When Cd$_4$HgS$_2$Se$_3$ in #160 is calculated with Stillinger-Weber (force field), the bulk modulus B is 56 GPa.
When a film, in (100) orientation, of Cu$_8$Al (~8 Å slab cut parallel to {110} of the cubic parent structure, with Co occupying the outermost Cu sites) is calculated with HSE06 hybrid DFT, the near-Fermi-level density of states (DOS, window half-width ≈ 0.2 eV) is 0.255 states/eV per atom, the spin polarization ratio near the Fermi energy is -7.70 % and the maximum local spin moment is 1.987 Bohr magnetons.
We ran r2SCAN meta-GGA on a $\mathrm{v_{Y}}^{0}$ center in SrYPt$_2$P$_2$ in #164 (24 atoms per supercell) and found that its near-Fermi-level density of states (DOS, window half-width ≈ 0.4 eV) is 0.501 states/eV per atom.
When a two-dimensional crystal of CoAlCl$_6$ in #5 (1 ML) is calculated with HLE17, the calculated lowest direct band-gap energy E$_{dir}$ is 1.934 eV.
When Y$_2$Zn$_6$Ge$_3$ in #189 is calculated with SG4, the near-Fermi-level density of states (DOS, window half-width ≈ 0.4 eV) is 0.188 states/eV per atom.
We ran r2SCAN meta-GGA on a $\mathrm{v_{Pt}}^{0}$ center (next to 12 Pt) in Pt$_4$Ag in #166 (35 atoms per supercell) and found that its average outward displacement of the defect's nearest neighbors is -0.068 Å and its maximum displacement of a host atom from its unrelaxed position is 0.090 Å.
We ran HSE06 hybrid DFT on the (110) surface of HfZr2NbN4 in P4/mmm (6.7 Å film) and found that its calculated bandgap is 0.00 eV.
We ran r2SCAN meta-GGA on the (110) Tl$_4$InBr$_5$ surface in #87 (t$_{film}$ = 7.3 Å) and found that its conduction band minimum below the vacuum level is 2.51 eV.